Computed values

Ba$_{3}$Ge$_{2}$B$_{6}$O$_{16}$ [P-1], absolute temperature 600 K; DFT-r2SCAN; lattice thermal conductivity within one 100 nm grain (a) 1.4 W/(m K); lattice thermal conductivity within one 100 nm grain (b) 0.83 W/(m K); lattice thermal conductivity within one 100 nm grain (c) 1.5 W/(m K)
Cu$_{2}$P$_{7}$ [C2/m]; DFT-r2SCAN; volume 17.8 Å³ per atom